formula, case, theory, remark, result
α-quartz SiO2(0001) with 9.7 geminal silanols per nm², "surface O atom (bonded to H and Si, and to In of the adsorbate; donating an H bond to O; 0.2 Å below the adsorbate-free surface's top heavy atom) beside intact adsorbed InMe3, coverage 0.70 per nm²", PBEsol ΔSCF on r2SCAN+rVV10 geometries, "its lab check passed, but had no case like this", "O 1s core ionization energy (relative to the vacuum level of the surface with no adsorbate, calibrated using one experimental peak) 538.16 eV; EB(O 1s) − EB(substrate O 1s) 0.18 eV"
bare monoclinic HfO2(-111), "O atom (in ClMoO2; bonded to Mo, and to Hf of the surface; O-Mo 1.72 Å, O-surface Hf 2.29 Å) of the adsorbed product of the step MoO2Cl2 → MoO2Cl* + Cl*, coverage 0.76 per nm²", HSE06 ΔSCF on r2SCAN+rVV10 geometries, "its lab check passed, but had no case like this; the product may have lower forms", "O 1s core ionization energy (relative to the vacuum level of the surface with no adsorbate, calibrated using one experimental peak) 537.05 eV; EB(O 1s) − EB(substrate O 1s) 1.57 eV"
"α-Al2O3 (0001) (hydroxylated, bridging OH: 15.3 nm⁻²)", "surface O atom (bonded to H and 2 Al, and to Al of the adsorbate; donating 2 H bonds to O; 0.2 Å above the adsorbate-free surface's top heavy atom) beside intact adsorbed AlMe3, surface coverage 0.73 nm⁻²", PBEsol ΔSCF on r2SCAN+rVV10 geometries, "its lab check passed, but had no case like this", "O 1s core ionization energy (relative to the vacuum level of the surface with no adsorbate, calibrated using one experimental peak) 536.34 eV; EB(O 1s) − EB(substrate O 1s) 2.00 eV"
(111) surface of iridium with 25% of its fcc hollows occupied by oxygen in a 2×2 superstructure, "surface O atom (bonded to 2 Ir, and to Si of the adsorbate; 0.5 Å above the adsorbate-free surface's top heavy atom) beside intact adsorbed SiH2, surface coverage 0.98 nm⁻²", RPBE ΔSCF on r2SCAN+rVV10 geometries, "its lab check passed, but had no case like this; at best metastable, as a reacted form is lower; a bond of the surface opens", "O 1s BE (vs. EF, one-point calibration to experiment) 529.82 eV"
"ZnO(0001) (wurtzite, hydroxylated, 5.6 bridging OH/nm²)", "surface O atom (bonded to H and 2 Zn; accepting an H bond from O; 0.2 Å above the adsorbate-free surface's top heavy atom) beside the adsorbed product of the step O-InMe2* + H2O → O-InMe(OH)* + CH4 (earlier: InMe3 binds at O-H and loses Me as CH4), surface coverage 0.92 nm⁻²", HSE06 ΔSCF on r2SCAN+rVV10 geometries, "its lab check passed, but had no case like this; the slab has an unscreened polarization field; the slab's own field lowers the top's lines by roughly 0.2 eV against the substrate's; the product may have lower forms", "O 1s core ionization energy (relative to the vacuum level of the surface with no adsorbate, calibrated using one experimental peak) 534.48 eV; EB(O 1s) − EB(substrate O 1s) 1.36 eV"
bare Cu(111) surface, "O atom (bonded to Mo) of intact adsorbed MoOCl4, surface coverage 1.14 nm⁻²", r2SCAN ΔSCF on r2SCAN+rVV10 geometries, "its lab check passed, but had no case like this; at best metastable, as a reacted form is lower; a charge-transfer final state, so the main line may lie higher", "O 1s BE (vs. EF, one-point calibration to experiment) 530.89 eV"
pristine (-111) facet of m-ZrO2, "O atom (bonded to H and C, and to Zr of the surface; donating an H bond to O) of intact adsorbed hexafluoroacetylacetone (enol), surface coverage 0.75 nm⁻²", PBEsol ΔSCF on r2SCAN+rVV10 geometries, "its lab check passed, but had no case like this; at best metastable, as a reacted form is lower", "O 1s core ionization energy (relative to the vacuum level of the surface with no adsorbate, calibrated using one experimental peak) 538.36 eV; EB(O 1s) − EB(substrate O 1s) 3.02 eV"